r²SCAN run on Ni₈SiAs₂ (#12) finished: plasma frequency ωp = 3.42 eV, rms Fermi velocity ⟨v_F²⟩^(1/2) = 3.01 ×10⁵ m/s, ρλ = 13.7 ×10⁻¹⁶ Ω m², lowest Drude plasma frequency = 2.67 eV, highest plasma frequency ωp in any direction = 3.75 eV, ρ × λ (best axis) = 11.1 ×10⁻¹⁶ Ω m²
r²SCAN run on RhAuSn₄ (#55) finished: plasma frequency ωp = 3.80 eV, rms Fermi velocity ⟨v_F²⟩^(1/2) = 6.08 ×10⁵ m/s, ρλ = 22.2 ×10⁻¹⁶ Ω m², lowest Drude plasma frequency = 3.74 eV, highest plasma frequency ωp in any direction = 3.89 eV, ρ × λ (best axis) = 20.7 ×10⁻¹⁶ Ω m²
r²SCAN run on YW2Fe10 (Immm) finished: plasma frequency ωp = 2.49 eV, rms Fermi velocity ⟨v_F²⟩^(1/2) = 2.53 ×10⁵ m/s, ρλ = 22.8 ×10⁻¹⁶ Ω m², lowest Drude plasma frequency = 2.18 eV, highest plasma frequency ωp in any direction = 2.67 eV, ρ × λ (best axis) = 20.3 ×10⁻¹⁶ Ω m²
r²SCAN run on Ti4NiInN2 (P-6m2) finished: plasma frequency ωp = 2.52 eV, rms Fermi velocity ⟨v_F²⟩^(1/2) = 2.34 ×10⁵ m/s, ρλ = 19.7 ×10⁻¹⁶ Ω m², lowest Drude plasma frequency = 1.42 eV, highest plasma frequency ωp in any direction = 2.92 eV, ρ × λ (best axis) = 14.7 ×10⁻¹⁶ Ω m²
r²SCAN+rVV10 run on AgTeSe₂ (#31) finished: plasma frequency ωp = 2.70 eV, rms Fermi velocity ⟨v_F²⟩^(1/2) = 5.32 ×10⁵ m/s, ρλ = 38.8 ×10⁻¹⁶ Ω m², lowest Drude plasma frequency = 0.97 eV, highest plasma frequency ωp in any direction = 4.36 eV, ρ × λ (best axis) = 15.5 ×10⁻¹⁶ Ω m²
r²SCAN run on VNiGa (#189) finished: plasma frequency ωp = 1.85 eV, rms Fermi velocity ⟨v_F²⟩^(1/2) = 1.29 ×10⁵ m/s, ρλ = 19.8 ×10⁻¹⁶ Ω m², lowest Drude plasma frequency = 1.71 eV, highest plasma frequency ωp in any direction = 2.09 eV, ρ × λ (best axis) = 16.0 ×10⁻¹⁶ Ω m²
r²SCAN run on Ti₄Ga₂CN (#164) finished: plasma frequency ωp = 3.24 eV, rms Fermi velocity ⟨v_F²⟩^(1/2) = 3.36 ×10⁵ m/s, ρλ = 18.4 ×10⁻¹⁶ Ω m², lowest Drude plasma frequency = 2.67 eV, highest plasma frequency ωp in any direction = 3.49 eV, ρ × λ (best axis) = 15.9 ×10⁻¹⁶ Ω m²
r²SCAN run on Y₂Rh₅P₂ (#123) finished: plasma frequency ωp = 3.41 eV, rms Fermi velocity ⟨v_F²⟩^(1/2) = 4.56 ×10⁵ m/s, ρλ = 20.9 ×10⁻¹⁶ Ω m², lowest Drude plasma frequency = 3.37 eV, highest plasma frequency ωp in any direction = 3.48 eV, ρ × λ (best axis) = 20.4 ×10⁻¹⁶ Ω m²
r²SCAN run on Ca3Ga4Al7 (C2/m) finished: plasma frequency ωp = 3.74 eV, rms Fermi velocity ⟨v_F²⟩^(1/2) = 6.63 ×10⁵ m/s, ρλ = 25.0 ×10⁻¹⁶ Ω m², lowest Drude plasma frequency = 3.20 eV, highest plasma frequency ωp in any direction = 4.36 eV, ρ × λ (best axis) = 18.7 ×10⁻¹⁶ Ω m²
r²SCAN run on NiPd₃Sb₂ (#36) finished: plasma frequency ωp = 3.23 eV, rms Fermi velocity ⟨v_F²⟩^(1/2) = 5.05 ×10⁵ m/s, ρλ = 25.2 ×10⁻¹⁶ Ω m², lowest Drude plasma frequency = 3.14 eV, highest plasma frequency ωp in any direction = 3.40 eV, ρ × λ (best axis) = 24.5 ×10⁻¹⁶ Ω m²
r²SCAN run on YHf₃Al₈ (#160) finished: plasma frequency ωp = 2.56 eV, rms Fermi velocity ⟨v_F²⟩^(1/2) = 3.60 ×10⁵ m/s, ρλ = 28.7 ×10⁻¹⁶ Ω m²
r²SCAN run on AgGa₈Al₂ (#123) finished: plasma frequency ωp = 8.90 eV, rms Fermi velocity ⟨v_F²⟩^(1/2) = 12.6 ×10⁵ m/s, ρλ = 8.28 ×10⁻¹⁶ Ω m², lowest Drude plasma frequency = 7.03 eV, highest plasma frequency ωp in any direction = 9.71 eV, ρ × λ (best axis) = 7.16 ×10⁻¹⁶ Ω m²
r²SCAN run on Zr2ZnAs (Amm2) finished: plasma frequency ωp = 3.69 eV, rms Fermi velocity ⟨v_F²⟩^(1/2) = 4.16 ×10⁵ m/s, ρλ = 16.0 ×10⁻¹⁶ Ω m², lowest Drude plasma frequency = 3.14 eV, highest plasma frequency ωp in any direction = 4.47 eV, ρ × λ (best axis) = 11.1 ×10⁻¹⁶ Ω m²
r²SCAN run on Hf₄RhIn (#123) finished: plasma frequency ωp = 3.81 eV, rms Fermi velocity ⟨v_F²⟩^(1/2) = 4.51 ×10⁵ m/s, ρλ = 16.4 ×10⁻¹⁶ Ω m², lowest Drude plasma frequency = 2.24 eV, highest plasma frequency ωp in any direction = 4.40 eV, ρ × λ (best axis) = 12.5 ×10⁻¹⁶ Ω m²
r²SCAN run on NiRuAs₆ (#12) finished: plasma frequency ωp = 0.68 eV, rms Fermi velocity ⟨v_F²⟩^(1/2) = 3.30 ×10⁵ m/s, ρλ = 382 ×10⁻¹⁶ Ω m², lowest Drude plasma frequency = 0.60 eV, highest plasma frequency ωp in any direction = 0.72 eV, ρ × λ (best axis) = 332 ×10⁻¹⁶ Ω m²
r²SCAN run on Hf5Fe4Zn (P4/mmm) finished: plasma frequency ωp = 3.38 eV, rms Fermi velocity ⟨v_F²⟩^(1/2) = 3.92 ×10⁵ m/s, ρλ = 18.0 ×10⁻¹⁶ Ω m², lowest Drude plasma frequency = 1.84 eV, highest plasma frequency ωp in any direction = 3.93 eV, ρ × λ (best axis) = 13.6 ×10⁻¹⁶ Ω m²